Calculated properties

Compound; System; Theory; Remark; C_Q(¹⁷O) [MHz]; EFG asymmetry parameter η
amorphous InGaZnO4 (a-InGaZnO4); "O atom (bonded to 1 In and 2 Ga; to 2 In and 2 Ga without the defect; 2.21 Å from the defect) at an O vacancy (charge +2; the missing O was bonded to 1 In and 2 Ga; nearest metals Ga at 1.9 Å, Ga at 2.2 Å, In at 2.3 Å, Zn at 2.8 Å and Zn at 2.9 Å)"; DFT-r2SCAN; "such values missed their lab check; a learned potential made the glass"; 5.31; 0.35